Simulation summary

short-circuited Mo(111)/Hf₀.₅Zr₀.₅O₂(111)/Mo(111) capacitor with the film in the ferroelectric Pca2_1 phase, single-domain cation-ordered film of 6 cation layers, sharp interfaces, bcc Mo electrodes strained to the film lattice, P relative to cubic fluorite
functional: RPBE on r2SCAN+rVV10 geometries
remark: the same calculation in HSE06 missed its lab check; the electrode is strained by up to 7.2%
electron barrier (interface that the polarization points away from): 0.79 eV
electron barrier (interface that the polarization points toward): 1.05 eV
hole barrier (interface that the polarization points away from): 3.37 eV
hole barrier (interface that the polarization points toward): 3.10 eV